Computed values

crystal	case	theory	average distance between the defect P atom and 3 neighboring O atoms [Å]	length of the defect's N-P bond [Å]
α-quartz silicon dioxide	phosphorus–nitrogen defect pair (P(Si)–N(O)), defect charge +1, C1 point symmetry	HSE06 at r²SCAN's lattice	1.531	1.617